surface reaction SiCl4* → SiCl3* + Cl* on nickel-terminated δ-Ni2Si(100) (axes b < a < c) precovered with 7.6 oxygen atoms/nm², slab area 1.05 × 10⁻¹⁴ cm² per cell by harmonic transition-state theory on optB88-vdW//rev-vdW-DF2 (remark: the same calculation in rev-vdW-DF2 missed its lab check on clean surfaces' barriers; the layer has a lower arrangement that the search missed; the surface itself rearranges; counts from the reactant's rearranged layer; may include a further rebuilding of the surface; any barrier to entering the layer is left out) → log10 of the reaction probability per collision from the gas (300 °C, if the layer doesn't block it) -4.0
gaseous IrCp(CO), name: carbonyl(cyclopentadienyl)iridium by G0W0@ωB97X-D3(BJ)//ωB97X-D3(BJ) (remark: not checked against measurements; a ground state's spin is unsure) → binding energy of occupied level 1 (counted from the highest, with levels of like energy grouped) 7.2 eV, binding energy of occupied level 2 (counted from the highest, with levels of like energy grouped) 7.4 eV, binding energy of occupied level 3 (counted from the highest, with levels of like energy grouped) 8.1 eV, binding energy of occupied level 4 (counted from the highest, with levels of like energy grouped) 8.4 eV, binding energy of occupied level 5 (counted from the highest, with levels of like energy grouped) 8.7 eV, binding energy of occupied level 6 (counted from the highest, with levels of like energy grouped) 9.1 eV
β-N4Si3, defect pair of a C substitutional on Si and a C substitutional on Si, spin magnetic moments of 1 and 0 μB in charge states +1 and 0, respectively, metastable in charge state 0 by HISS (remark: the pair isn't bound at some charges; such values missed their lab check) → emission width at 0 K (electron capture at charge +1) 0.74 eV, emission width at 0 K (hole capture at charge 0) 0.75 eV
P-for-Si substitutional defect at the coincidence heterointerface between C54 TiSi2(001) and N-terminated TiN(111), substituting on the most compressed Si site, one solute atom per 1.38 nm², matched at 7:19 surface cells, rotated by 4.2°, TiN strained by -3.1% and -3.6%, with a the shortest axis and c the longest by r2SCAN meta-GGA (remark: not checked against measurements; an idealized interface, with no sites tried inside the TiN; may depend strongly on the coverage) → segregation energy from a substitutional site in bulk TiSi2 (negative if bound) 0.81 eV
am-InGaZnO4 with a surface OH concentration of 6.9 per nm², surface Zn atom (bonded to 4 O; 2.5 Å below the adsorbate-free surface's top heavy atom) beside the adsorbed product of the step O-HfCl3* + H2O → O-HfCl2(OH)* + HCl (earlier: HfCl4 binds at O-H and loses Cl as HCl), surface coverage 0.86 nm⁻² by r2SCAN ΔSCF on r2SCAN+rVV10 geometries (remark: its lab check passed, but had no case like this; one small patch, and a learned potential made the glass; the surface is metastable, as it has a lower form; its calibration, in a metal, may not carry over; the product may have lower forms) → core-level Zn 2p3/2 binding energy (from the vacuum level of the adsorbate-free surface, calibrated to one measured line) 1025.98 eV
Q³ α-cristobalite SiO2(101) surface (4.9 SiOH nm⁻²), band of the bend of OH bonded to Ru and Si (one mode per cell) at the reacting site before the step O-Ru(C5H5)* + H2O + H2O → O-Ru(OH)* + CpH + H2O (earlier: RuCp2 binds at O-H and loses Cp as CpH), computational cell 1.6 nm² in area by rev-vdW-DF2 (remark: not checked against measurements) → infrared intensity (per cell, field normal to the surface) 0.2 km/mol
GaN, defect pair of a F substitutional on N and a B substitutional on Ga, charge +1, spin 1/2, about C1 symmetry, nucleus: N with 4 Ga at 1.93 to 1.95 Å, 1.95 Å from the atom with the most spin by DD-PBE0 on HSE06 geometries (remark: this charge is never the stable one) → isotropic ¹⁴N hyperfine coupling a 34.6 MHz, axial ¹⁴N hyperfine coupling b (A∥ = a + 2b) 3.09 MHz, quadrupole coupling eQVzz/h of ¹⁴N 0.09 MHz, net spin on the atom (in its Voronoi cell) 0.071 electrons
4H-SiC(000-1), with one H on each top C atom, after adsorbing 2.0 HCl per nm², removal of one surface atom as SiCl(g), 0.98 nm² cell by HSE06//r2SCAN+rVV10 (remark: not checked against measurements; a rebuilt layer, which a real surface needn't reach; an upper bound; on the hexagonally stacked one of this polytype's two terraces) → removal energy (at the easiest site found, with any ligands taken from the surface) 8.74 eV
amorphous InGaZnO_x (In/Ga/Zn molar ratio 5/1/3), O atom (bonded to 2 In and 1 Zn; 2.55 Å from the defect) at an O vacancy with one H 2.4 Å away (charge -1; as H on metal; the missing O was bonded to 2 In, 1 Ga and 1 Zn; the metals nearest to the vacant site are In at 1.5 Å, In at 1.8 Å, Zn at 2.6 Å, Ga at 2.9 Å and Zn at 3.7 Å) by r2SCAN meta-GGA (remark: not checked against measurements; a learned potential made the glass; it may ionize in a larger cell; metals trap two of the electrons, and in HSE06 such forms are almost never as stable as charge +1; without the cell's charged background, about 0.2 eV higher per unit of positive charge; with the core hole its sign may differ) → initial-state O 1s binding-energy shift (relative to its element's mean in the defect-free film) -0.67 eV, initial-state O 1s binding-energy shift (relative to the same atom without the defect) 0.10 eV
α-Al2O3 in R-3c, vanadium (V, which isn't a vacancy) on Al's site, net spin 0 μB at charge +2 and 1 μB at charge +1 by HISS (remark: such barriers missed their lab check, and real ones can be far lower) → classical capture barrier from the configuration-coordinate curves (hole capture at charge +1) 0.00 eV, Marcus capture barrier (hole capture at charge +1) 0.00 eV
the aqueous oxidation of the Si-H bond of SiH(GeH3)2-H (a cluster model of SiGe) by H2SO5, 3 further explicit waters, etchant at 1 mol/L, its parts already together, one-step oxidation by LC-ωPBE-D3(BJ)/SMD//B3LYP-D4 (remark: this method missed its lab check; the change with temperature is unreliable; B3LYP-D4 and ωB97M-V disagree, so the saddle may be misplaced) → log10 of the Eyring rate per bond in s⁻¹ (80 °C, 1 mol/L of preassociated etchant) -11.0, log10 of the Eyring rate per bond in s⁻¹ (130 °C, 1 mol/L of preassociated etchant) -9.1
aqueous cleavage of the Si-O bond of Si(OH)3-OB(OH)3⁻ (a cluster model of borosilicate glass) by water (helped by NH3), with 3 extra explicit water molecules and 1 M etchant, via an associative route by r2SCAN-D4/SMD//B3LYP-D4 (remark: this method missed its lab check) → Gibbs energy barrier at 25 °C (largest rise from the reactants or any minimum reached first) 50.3 kJ/mol, log10 of the Eyring rate per bond in s⁻¹ (25 °C, 1 mol/L of etchant) 4.0
Mo(C6H6) on Si-terminated Mo3Si(110) with 17.7 preadsorbed Si atoms per nm², slab area 1.35 × 10⁻¹⁴ cm² per cell by optB88-vdW//rev-vdW-DF2 (remark: the same calculation in rev-vdW-DF2 missed its lab check on clean surfaces; the search may have missed a lower arrangement of the layer) → formation energy (against Mo(s), CH4(g) and H2(g)) 5.20 eV, change in adsorption energy from the clean surface (positive if weaker) -0.01 eV
gaseous GeI4, name: germanium tetraiodide by binary-encounter-Bethe (BEB) theory on G0W0 levels//ωB97X-D3(BJ) (remark: this method missed its lab check) → peak total electron-impact ionization cross section 25.5 Å²
gaseous InCl2(hmds)⁻, doublet, anion of: (bis(trimethylsilyl)amido)dichloroindium by ωB97X-D3(BJ) → zero-point energy 6.305 eV
amorphous In-Zn-O with In:Zn = 2:1, In atom (with a share of the trapped electrons; neighbours O at 2.13, 2.27, 2.28, 2.34 and 2.43 Å; nearest metal In at 2.88 Å; 1.66 Å from the defect) at an O vacancy (charge 0; the missing O was bonded to 3 In; nearest metals In at 1.3 Å, In at 1.7 Å, In at 3.4 Å, Zn at 3.5 Å and In at 3.5 Å) by LAK ΔSCF on r2SCAN geometries (remark: not checked against measurements; a learned potential made the glass; the structure isn't a minimum in HSE06; it may ionize in a larger cell; includes a lasting rearrangement of the glass) → core-level In 3d binding-energy shift (relative to its element's mean in the defect-free film) -0.62 eV